Simulation summary

With PBEsol, we obtain for a nanosheet of Ba3SO6 an electron affinity of 1.35 eV. With r2SCAN, we obtain for a nanosheet of WMoS4 (in-plane strain: +1.5%, biaxial) an electron affinity of 4.48 eV. Calculations on a sheet of MoTe2 with rSCAN yield an electron affinity of 3.98 eV. With LDA, we obtain for a nanosheet of InGaSe2 (uniaxial Δa/a0 = +3.2% at fixed transverse dimensions, with a the shortest lattice vector) (remark: doubtful) an electron affinity of 4.53 eV. With PBEsol, we obtain for a sheet of Bi2SbAsSe3Te3 (+1% biaxial strain in its plane) (remark: doubtful) an electron affinity of 4.93 eV. With optB88-vdW, we obtain for a nanosheet of HfSnS4 an electron affinity of 6.39 eV. Calculations on a nanosheet of InGaTe2 with PBEsol (remark: doubtful) yield an electron affinity of 3.97 eV. Calculations on a nanosheet of tungsten telluride with PBEsol yield an electron affinity of 3.54 eV. With PBE, we obtain for a nanosheet of CaH4CdO4 an electron affinity of 1.75 eV. With r2SCAN, we obtain for a nanosheet of MoTeSe an electron affinity of 3.89 eV. Calculations on a sheet of MoO3 (+0.75% biaxial strain in its plane) with PBE yield an electron affinity of 6.54 eV. With LAK, we obtain for a nanosheet of Hf3TiSSe7 (in-plane strain: +1%, biaxial) an electron affinity of 5.26 eV. Calculations on a nanosheet of ScBiSb2Te6 (in-plane strain: +0.5%, biaxial) with PBEsol (remark: doubtful) yield an electron affinity of 4.06 eV. With PBEsol, we obtain for a nanosheet of TiSSe (remark: doubtful) an electron affinity of 5.74 eV. With PBE+D3(BJ), we obtain for a sheet of HgBr2 an electron affinity of 4.40 eV. Calculations on a nanosheet of germanium monotelluride with PBE yield an electron affinity of 3.37 eV. With PBEsol, we obtain for a nanosheet of cadmium(II) chloride an electron affinity of 3.76 eV. With HSE03, we obtain for a nanosheet of gold(I) sulfate an electron affinity of 3.65 eV. With MS2, we obtain for a nanosheet of WMoO6 (in-plane strain: +1.6%, biaxial) (remark: doubtful) an electron affinity of 6.72 eV. With r2SCAN, we obtain for a nanosheet of In3GaSe3S (in-plane strain: +1.5%, biaxial) an electron affinity of 4.48 eV. With r2SCAN, we obtain for a nanosheet of PTeSbSe2 (remark: doubtful) an electron affinity of 4.67 eV. Calculations on a nanosheet of GeAs2STe3 with r2SCAN (remark: doubtful) yield an electron affinity of 4.74 eV. With RPBE, we obtain for a nanosheet of molybdenum dioxide (in-plane strain: +4%, biaxial) an electron affinity of 6.15 eV. Calculations on a sheet of Hf2TiS3Se3 (+2% biaxial strain in its plane) with HSE06 (remark: doubtful) yield an electron affinity of 4.95 eV. With PBE, we obtain for a sheet of W2Se3Te (remark: doubtful) an electron affinity of 3.35 eV. Calculations on a nanosheet of CdMnCl4 (uniaxial ΔL/L0 = +2% along the in-plane direction orthogonal to a shortest lattice vector) with HSE06 yield an electron affinity of 3.21 eV. With PBEsol, we obtain for a nanosheet of SnGeS2Se2 (remark: doubtful) an electron affinity of 5.39 eV. With PBE+D3(BJ), we obtain for a sheet of Al4TeSe2S (remark: doubtful) an electron affinity of 3.78 eV. With PBE, we obtain for a nanosheet of WMoS3Se (remark: doubtful) an electron affinity of 4.24 eV. With PBEsol, we obtain for a sheet of NaBiCl4 an electron affinity of 4.70 eV. With PBE, we obtain for a nanosheet of BiNbS2Se2 (in-plane strain: +4.5%, biaxial) (remark: doubtful) an electron affinity of 5.07 eV. Calculations on a nanosheet of W2MoS4Se2 (in-plane strain: +2%, biaxial) with PBEsol (remark: doubtful) yield an electron affinity of 4.37 eV.